Calculations on Sn3Si7 (space group R3m) (-2.4% biaxial strain in the (0001) plane) with r2SCAN yield a lowest zone-centre optic mode frequency (negative when imaginary) of 46.88 cm-1. Calculations on tetragonal GeSi3 (space group P-4m2, tetragonal) (ε_biax = +1.2% in the (100) plane) with Tersoff (force field) yield a lowest zone-centre optic mode frequency (negative when imaginary) of 208.9 cm-1. Calculations on rhombohedral Au4Li (space group R-3m, rhombohedral) with PET-MAD-S 1.6 (machine-learned potential) yield a lowest zone-centre optic mode frequency (negative when imaginary) of 24.94 cm-1. With MACE-MPA-0 (machine-learned potential), we obtain for tetragonal RhPd (space group P4/mmm, tetragonal) (uniaxial [110] strain of -1.2%) a lowest zone-centre optic mode frequency (negative when imaginary) of 135.5 cm-1. Calculations on orthorhombic BaSrZrPbO6 (space group Pmmm, orthorhombic) with MACE-MPA-0 (machine-learned potential) yield a lowest zone-centre optic mode frequency (negative when imaginary) of -130.3 cm-1. Calculations on HfZrTi2N4 (space group Pmmm) (+0.8% biaxial strain in the (010) plane) with r2SCAN yield a lowest zone-centre optic mode frequency (negative when imaginary) of 86.27 cm-1. Calculations on tetragonal GaAlSb2 (space group P-4m2, tetragonal) with PET-OMAD-S (machine-learned potential) yield a lowest zone-centre optic mode frequency (negative when imaginary) of 59.96 cm-1. With PET-OMat-S (machine-learned potential), we obtain for tetragonal MgCuBi (space group P4/nmm, tetragonal) a lowest zone-centre optic mode frequency (negative when imaginary) of 10.24 cm-1. With SevenNet-0 (machine-learned potential), we obtain for tetragonal SbSe2F (space group P4_2/mmc, tetragonal) a lowest zone-centre optic mode frequency (negative when imaginary) of -306.4 cm-1. Calculations on InGaNAs (space group I212121) with r2SCAN yield a lowest zone-centre optic mode frequency (negative when imaginary) of 84.96 cm-1. Calculations on cubic WO3 (under uniaxial strain of +2% in the [001] direction, other dimensions fixed) with rev-vdW-DF2 yield a lowest zone-centre optic mode frequency (negative when imaginary) of -360.2 cm-1. With PET-OMat-S (machine-learned potential), we obtain for AuCuFe2As2 (space group P-4m2) a lowest zone-centre optic mode frequency (negative when imaginary) of 16.15 cm-1. Calculations on cubic Cs2MoNaF6 (space group Fm-3m, cubic) (ε_biax = -2.4% in the (111) plane) with PBE yield a lowest zone-centre optic mode frequency (negative when imaginary) of 66.69 cm-1. With PBEsol, we obtain for rhombohedral AgCoO2 (space group R-3m, rhombohedral) (uniaxial [0001] strain of -0.75%) a lowest zone-centre optic mode frequency (negative when imaginary) of 90.35 cm-1. With r2SCAN+rVV10, we obtain for trigonal WMoSe2Te2 (space group P3m1, trigonal) (+2.25% biaxial (0001) strain at constant perpendicular cell length) a lowest zone-centre optic mode frequency (negative when imaginary) of 13.52 cm-1. Calculations on monoclinic GeSi7 (space group Pm, monoclinic) (uniaxial [001] strain of +1.2%) with PET-MAD-S 1.6 (machine-learned potential) yield a lowest zone-centre optic mode frequency (negative when imaginary) of 96.82 cm-1. Calculations on tetragonal Tl2CsScF6 (space group I4/m, tetragonal) with PET-MAD-S 1.6+D3(BJ) (machine-learned potential) yield a lowest zone-centre optic mode frequency (negative when imaginary) of -62.87 cm-1. With MACE-MPA-0 (machine-learned potential), we obtain for tetragonal Bi2O2Se (space group I4/mmm, tetragonal) a lowest zone-centre optic mode frequency (negative when imaginary) of 26.74 cm-1. With PET-OMAD-S (machine-learned potential), we obtain for orthorhombic Sc2InN3 (space group Immm, orthorhombic) (ε_biax = -2.4% in the (001) plane) a lowest zone-centre optic mode frequency (negative when imaginary) of 144.0 cm-1. With PBEsol, we obtain for rhombohedral AuCrO2 (space group R-3m, rhombohedral) (using the AgCrO2 cell parameters) a lowest zone-centre optic mode frequency (negative when imaginary) of 111.6 cm-1. Calculations on tetragonal NaBr2F (space group P4/mmm, tetragonal) with PBEsol yield a lowest zone-centre optic mode frequency (negative when imaginary) of 54.05 cm-1. With SevenNet-0 (machine-learned potential), we obtain for monoclinic Pd4B3 (space group C2/c, monoclinic) a lowest zone-centre optic mode frequency (negative when imaginary) of 42.52 cm-1. Calculations on 1T-PtSe2 (ε_biax = -4.5% in the (0001) plane) with rev-vdW-DF2 (remark: doubtful: it relaxed to a cell whose proportions differ from the given one's by over 8%) yield a lowest zone-centre optic mode frequency (negative when imaginary) of 173.0 cm-1. Calculations on cubic InTe (space group Fm-3m, cubic) (uniaxial [001] strain of -1%) with PBE+D3(BJ) yield a lowest zone-centre optic mode frequency (negative when imaginary) of 84.90 cm-1. Calculations on rhombohedral PbSiP2 (space group R3m, rhombohedral) (under an applied pressure of 1 GPa) with PBE+D3(BJ) yield a lowest zone-centre optic mode frequency (negative when imaginary) of 58.93 cm-1. With MACE-MPA-0 (machine-learned potential), we obtain for Li2SO (space group P63mc) a lowest zone-centre optic mode frequency (negative when imaginary) of -79.74 cm-1. With Tersoff (force field), we obtain for rhombohedral SiGe (space group R-3m, rhombohedral) (uniaxial [11-20] strain of +2%) a lowest zone-centre optic mode frequency (negative when imaginary) of 122.8 cm-1. Calculations on Pb2SeTe (space group P4mm) (-0.5% uniaxial strain along [001]) with r2SCAN yield a lowest zone-centre optic mode frequency (negative when imaginary) of -41.99 cm-1. Calculations on tetragonal Au2Ag3Cu3 (space group P4mm, tetragonal) with EAM (force field) yield a lowest zone-centre optic mode frequency (negative when imaginary) of 74.68 cm-1. Calculations on CdZn3S2Se2 (space group P3m1) with SevenNet-l3i5 (machine-learned potential) yield a lowest zone-centre optic mode frequency (negative when imaginary) of 34.25 cm-1. Calculations on trigonal PtCu2 (space group P-3m1, trigonal) with PET-MAD-S 1.6 (machine-learned potential) yield a lowest zone-centre optic mode frequency (negative when imaginary) of 82.37 cm-1. With MACE-MPA-0 (machine-learned potential), we obtain for B4P2AsSb (space group Pmm2) (+1% uniaxial strain along [001]) a lowest zone-centre optic mode frequency (negative when imaginary) of 105.5 cm-1.